HSE06 ΔSCF on r2SCAN+rVV10 geometries run on bare α-Al2O3(0001), O atom (bonded to H and C, and to Al of the surface) of intact adsorbed EtOH, coverage 0.73 per nm² finished: O 1s XPS peak position on a binding-energy scale zeroed at the adsorbate-free surface's vacuum level and calibrated with one measured line = 539.88 eV, XPS chemical shift of O 1s from the substrate component = 4.65 eV
HSE06 run on alpha-quartz SiO2, N replacing O, net spin 1 μB at charge 0 and 0 μB at charge -1 (remark: such barriers missed their lab check, and real ones can be far lower) finished: height of the crossing point above the initial-state minimum in the configuration coordinate diagram, electron capture at q = 0 = 1.38 eV, Marcus barrier for electron capture in charge state 0 = 1.43 eV, hole capture barrier from Marcus theory (initial charge state -1) = 1.10 eV